crystal	space group	functional	remark	energy of mixing from SrGaB2O6 and SrGaB2S6 in the R-3 structure [meV/atom]
SrGaB2S3O3	P1, #1	hybrid DFT (HSE06)	doubtful: the cell and its end members may not have kept one structure	-77.78